Simulation summary

RuRh3Co2 [P3m1] was studied in DFT (r2SCAN), where its net magnetic moment equals 0.76 μB/atom.

LiBSe2 [I-42d] was studied in DFT-LDA, where its volume equals 16.9 Å³/atom.

Pb3SnTe4 [C2/m] (+1% (001) biaxial strain) was studied in DFT (PBEsol), where its energy relative to the unstrained cell equals 1.753 meV/atom and its mean in-plane stress, positive in tension equals 0.856 GPa.

Experiment gives VB2 (hexagonal, P6/mmm) a formation enthalpy of -203.9 kJ/mol. VB2 [R-3m] was studied in hybrid DFT (HSE06) (remark: doubtful: it includes the strain energy of another functional's geometry), where its formation energy equals -0.71 eV/atom.

Al2TeSe [P3m1] was studied in BEEF-vdW, where its shear modulus (Hill average) equals 11.07 GPa, its Young's modulus (Hill average) equals 27.57 GPa, its elastic constant C11 equals 71.78 GPa, its elastic constant C12 equals 18.34 GPa and its elastic constant C13 equals 4.07 GPa.

Sr4Te3S [Pm-3m] was studied in GW (G₀W₀@PBE), where its calculated smallest direct gap equals 2.844 eV.

La3Mg4Lu [P4/mmm] was studied in hybrid DFT (HSE06), where its density of states within about 0.2 eV of the Fermi level equals 0.927 states/eV per atom.

Within DFT-LDA, Pd5Ni2Sb [I4/mmm] is found to have a net magnetic moment of 0.17 μB/atom.

NiCu6 [R-3m] was studied in PET-OMat-S (machine-learned potential) (remark: without LO-TO splitting), where its highest zone-center phonon frequency equals 239 cm-1.

In the lab, unstrained As (R-3m) shows a highest zone-centre phonon of 257 cm⁻¹ (A1g mode, crystalline arsenic, Raman). gray As (uniaxial strain ∥ [1-100]: +2%) was studied in rVV10 (remark: without LO-TO splitting), where its highest zone-center phonon frequency equals 240 cm-1.

Within hybrid DFT (HSE06), a two-dimensional (2D) nanosheet of ZrSnSSe3 is found to have an ionization energy of 6.49 eV.

AuCuFe2O4 [P-6m2] (-2.4% biaxial strain in the (0001) plane) was studied in DFT-LDA, where its net magnetic moment equals 0.33 μB/atom.

Within PET-OMAD-S (machine-learned potential), B4NP2As [Pm] is found to have a formation energy of -0.24 eV/atom.

Sc2TaC2 [C2/c] (-3% (001) biaxial strain) was studied in DFT (PBEsol), where its density of states within about 0.2 eV of the Fermi level equals 0.392 states/eV per atom, its energy relative to the unstrained cell equals 28.30 meV/atom and its mean in-plane stress, positive in tension equals -11.20 GPa.

Zr3CrSi4C8 [P1] was studied in WC, where its density of states within about 0.4 eV of the Fermi level equals 0.309 states/eV per atom, its spin polarisation near the Fermi level equals 15.84 % and its largest spin moment on one atom equals 0.618 μB.

Cd4MgHgSe4Te2 [Pmm2] (under 1.5 GPa) was studied in optB88-vdW, where its volume equals 30.9 Å³/atom.